Calculated properties

crystal, symmetry, system, functional, remark, total magnetic moment per atom [Bohr magnetons per atom], experimental value
AuCrS2, R-3m, -, r2SCAN+rVV10, -, 0.0, -
gamma′-GaNi3, -, -, DFT (LDA), -, 0.0, "GaNi3 (Pm-3m): saturation moment per atom 0.029 μB (doped with 0.1 at.% Fe; printed per Fe atom, magnetization)"
tetragonal intermetallic FeRhAl2, No. 123, -, mBEEF, -, 0.1, -
Fe2CoPtNi2, P4mm, -1.6% biaxial strain in the (110) plane, DFT-r2SCAN, -, 1.6, -
L21 AlCo2Ti, -, uniaxial strain ∥ [110]: -1%, DFT (LDA), -, 0.2, "unstrained AlCo2Ti (L2_1, Fm-3m): saturation moment per atom 0.175 μB"
cubic intermetallic ScCo4Zn, No. 216, -, r2SCAN+rVV10, -, 1.0, -
monoclinic Mn3S2Te2Zn, No. 6, strained +3.6% in shear between [001] and [010], r2SCAN+rVV10, -, 0.0, -
NiFe2ZnN, P4/mmm, -, optB88-vdW, -, 0.8, -
cubic barium ruthenium indium oxide Ba2RuInO6, No. 225, (111) plane strained biaxially by +1%, DFT (LDA), not the ground state, 0.3, -
tetragonal intermetallic Fe4Ni5, No. 139, -, DFT-HSE06, doubtful: it relaxed to a cell whose proportions differ from the given one's by over 8%, 1.9, -
rhombohedral vanadium indium oxide VInO3, No. 148, -, DFT-PBEsol, -, 0.4, -
tetragonal manganese gold nitride Mn3AuN, No. 115, -, MS1, -, 0.0, -